ωB97M-V//r²SCAN+rVV10 run on α-cristobalite SiO2(101) with 4.9 F per nm², ligand transfer F* + SnCl4 → Cl* + SnFCl3, which hands Cl to a top Si atom (originally bonded to 3 O and 1 F), 1.63 nm² cell (remark: r2SCAN+rVV10 missed its lab check on barriers) finished: activation barrier (from the adsorbed state) = 1.57 eV, transition-state energy (relative to the separated reactants) = 1.17 eV, reverse barrier (from the adsorbed products) = 0.77 eV, overall barrier (largest rise from any state to a later one, desorption included) = 1.57 eV